DFT results

rutile stannic oxide [P42/mnm], hydrogen at the oxygen position, defect charge +1, conc. 1E20 cm-3, w/o free-carrier scattering, directional avg. by PBEsol (partly with r²SCAN force constants) + T-matrix and Boltzmann transport (remark: the same calculation in r2SCAN missed its lab check on dopants that give free carriers; rough, as a distortion around the defect is nearly unstable) → phonon thermal conductivity at room temperature with the defect's mass mismatch but unchanged force constants 38.0 W/m-K